We ran PBEsol on a (112̄0)-oriented surface of ordered Mg₀.₂₅Cd₀.₂₅Hg₀.₅Te (R3m) (film thickness 11.5 Å) and found that its surface energy is 0.24 J/m². We ran HSE06 on a (112̄0)-oriented surface of Ti₃AgTe₆ (R3̄) (film thickness 6.6 Å) (remark: doubtful: it includes the strain energy of another functional's geometry) and found that its surface energy is 0.36 J/m². When the (100) surface of Pd3S (Cmcm) (7.3 Å film) is calculated with r²SCAN, the surface energy is 1.36 J/m². When a (110)-oriented surface of TaW₂Mo₈ (C2/m) (film thickness 4.1 Å) is calculated with r²SCAN, the surface energy is 3.27 J/m².